DFT results

r2SCAN+rVV10 gives the etch step (*Si)3SiCl + Cl2(g) → (*Si)2SiCl2 + *SiCl (Cl2 breaking the Si-Si back bond) on Si(111) with every top Si atom bearing a single Cl (1.15 nm² cell) (remark: a ligand bridges two atoms, which the equation doesn't show) a ΔZPE of reaction (separated reactants → product) of 0.04 eV.